Computed values

When the (221) surface of cubic La3Al [Pm-3m] is calculated with r2SCAN+rVV10, the specific surface energy is 1.01 J/m^2.
When the (001) surface of monoclinic TlInCl6 [C2] is calculated with HSE06, with the vacuum from r2SCAN+rVV10, the HSE06 ionisation potential (IP) is 8.91 eV and the electron affinity (EA) from the HSE06 hybrid functional is 5.30 eV.